Computed values

We ran r2SCAN+rVV10 with HSE06 band edges on interstitial Mn in α-GeTe in R3m (remark: further charges may be stable) and found that its 300 K emission peak width (FWHM) for capture of a CBM electron by the +2 charge state is 0.20 eV.